Task: estimate the PBEsol on HSE06 geometries result for Be on B's site next to a vacancy of N in BN (F-43m) (charge -1, spin 1/2, about Cs symmetry, nucleus: B with 4 N at 1.56 to 1.57 Å, 2.5 Å from the atom with the most spin).
Answer: isotropic ¹¹B hyperfine coupling constant 11.2 MHz, axial part b of the boron-11 hyperfine tensor (where A∥ = a + 2b) 1.07 MHz, boron-11 quadrupole coupling constant (QCC) -0.11 MHz and spin density integrated over the atom's Voronoi cell 0.013 electrons